First-principles data

Q: What does r2SCAN give for a La atom occupying an Y lattice site in YCu2BiO2Se2 [P4mm, tetragonal] (1-in-4 replacement)?
A: The unit-cell parameter a is 3.917 angstrom, the unit cell dimension c is 8.892 angstrom, the mean distance between the dopant and its 4 nearest neighbours is 2.418 angstrom and the relative change in volume per atom is 1.513 %.